DFT results

According to vdW-DF2, intermetallic SrPdFeAl5 (space group Imm2, orthorhombic) (remark: doubtful: it includes the strain energy of another functional's geometry) has a formation energy of -0.45 eV/atom.
At the hybrid DFT (HSE06) level, the strontium mercury germanide Sr2HgGe (space group P4/mmm, tetragonal) (ordered, space group P4/mmm, 67% unlike pairs) (remark: doubtful: it includes the strain energy of another functional's geometry) shows an energy relative to the ordered Fm-3m structure of 12.53 meV atom⁻¹.
According to mBEEF, the lanthanum scandium oxide La4Sc2O (space group I4/mmm, tetragonal) has a formation energy of -0.64 eV/atom.
According to LDA+SOC, intermetallic ScTa2Ga4 (space group I4/mmm, tetragonal) (biaxially strained by +1.5% in the (001) plane) has an average DOS within approximately ±0.2 eV of the Fermi level of 0.407 states/eV per atom, a strain energy of 6.997 meV atom⁻¹ and a ⟨σ_∥⟩ (tension positive) of 4.397 GPa.
According to SCAN+rVV10, the lead calcium oxide PbCa3O4 (space group Pm-3m, cubic) has a hole eff. mass (directional harmonic avg.) of 0.120 mₑ.
At the GW (G0W0@HSE06) level, CuNbO3 (space group R-3) shows an energy at which optical absorption first reaches 10 per micrometre of 2.348 eV, a reflectance at 589 nm of 30.54 %, an index of refraction at 589 nm of 3.471, an absorption index k at 589 nm of 0.009, an index of refraction at 193 nm of 2.793 and an absorption index k at 193 nm of 1.057.
At the r2SCAN+SOC level, intermetallic Nb2MoAu2 (space group I4/mmm, tetragonal) shows a formation energy of -0.21 eV/atom.
At the hybrid DFT (HSE06) level, PbBiAsS5 (space group P-1, triclinic) shows a mean atomic volume of 26.6 A^3/atom.
At the DFT (PBEsol) level, InAl4PSb4 (space group I-4, tetragonal) (remark: doubtful) shows an electron band mass of 0.32 mₑ.
At the MS-B86bl level, Sr2Mg2ZnAu3Ga4 (space group Cm, monoclinic) (remark: doubtful: it includes the strain energy of another functional's geometry) shows a formation energy of -0.58 eV/atom.
At the SevenNet-0+D3(BJ) (machine-learned potential) level, InB6Sb7 (space group R3) shows a mean atomic volume of 19.4 A^3/atom.
At the hybrid DFT (HSE06) level, intermetallic CoIn2 (space group Cmc21, orthorhombic) (pressurized to 7.5 GPa) shows a calculated band-gap energy of 0.00 eV.
At the DFT (PBEsol) level, intermetallic Ir7In (space group Fm-3m, cubic) shows a longitudinal wave speed c_L in a polycrystal of 5.297 km/s, a polycrystalline transverse sound velocity of 2.980 km/s and a Debye temperature derived from elastic moduli of 403.9 K.
At the DFT (PBEsol) level, the strontium titanium vanadium oxide SrTiV2O8 (space group P-3, trigonal) (in the SrGeV2O8 lattice) shows an electron band mass of 1.27 mₑ.
At the hybrid DFT (HSE06) level, CaGe2O5 (space group P-1) shows a calculated band-gap energy of 4.58 eV.
At the hybrid DFT (HSE06) level, the tin mercury sulfide SnHg3S4 (space group P-43m, cubic) (biaxially strained by +1% in the (001) plane) shows a mean atomic volume of 27.9 A^3/atom.